According to harmonic transition-state theory on r²SCAN+rVV10//rev-vdW-DF2, the reaction SiH2SiH2* → 2 SiH2* on Ni-terminated δ-Ni2Si(100) (axes b < a < c) (remark: the same calculation in rev-vdW-DF2 missed its lab check on barriers) has a log10(k1/s⁻¹), forward step, T = 200 °C of 7.9, a log10(k1/s⁻¹), forward step, T = 300 °C of 8.8, a log10(k1/s⁻¹), forward step, T = 400 °C of 9.4 and a common logarithm of the rate constant of the back reaction in s⁻¹ per site, at 300 °C and unit coverages of 7.9.